Computed values

compound, space group, system, theory, remark, result
fluorine interstitial (F_i) in amorphous Ga-Zn oxide with Ga:Zn = 1:5, -, "fluoride site at q = -1, F–Zn bond lengths 1.98 and 2.05 Å, Fermi level at the CBM, referenced to ½F2", hybrid DFT (HSE06), a learned potential made the glass; not checked against measurements; one site in one model, formation energy at charge -1 -3.59 eV
amorphous oxide with a metal composition of In:Ga:Zn = 2:1:2, -, "O atom (neighbours Ga at 1.81 Å (which has 4 O), Ga at 1.88 Å (5 O), Zn at 1.93 Å (5 O)), melt-quench model no. 3, without defects, 1 eV smearing, energy calibration from the experimental ZnO peak position", LAK with a full core hole on r²SCAN geometries, such values missed their lab check; a learned potential made the glass, "O K-edge absorption onset at a cross section of 0.25 Mb 532.59 eV; intensity-weighted mean energy of the O K-edge absorption (528–548 eV) 539.23 eV; X-ray absorption peak energy E_p (O K edge, 1st of 3 peaks) 534.5 eV; O K-edge photoabsorption peak location (no. 2 of 3) 540.0 eV; energy position of peak 3 of 3 in the O K-edge absorption spectrum 546.1 eV"
Fe(C3H4N2)2(H2O)4³⁺ (aq), -, "octahedral, sextet, ligand bound by 2 ring N, protonated at ring N ×2; ligand, in any protonation state: pyrazole", ωB97M-V/SMD//B3LYP-D4 with no outer waters, -, Fe partial atomic charge (IAO) 1.95 e; mean intrinsic atomic orbital charge per pyrazole ligand 0.23 e; IAO group charge averaged over the water ligands 0.15 e; charge of the most positive hydrogen atom in the intrinsic atomic orbital basis 0.457 e; Fe spin population 4.37
cubic GaP, "F-43m, #216", "P vacancy at the coherent (111) twin boundary, rotation twin, q = +1", PBEsol on rescaled r²SCAN geometries (VASP), not checked against measurements; uncertain by about 0.005 eV from the potential step across the fault, "dopant segregation energy at the site closest to the fault plane, taken from the side of the polar fault with the lower dopant energy, negative values meaning segregation is favored -0.018 eV; dopant segregation energy at the most favorable site near the fault, taken from the side of the polar fault with the lower dopant energy, negative values meaning segregation is favored -0.047 eV"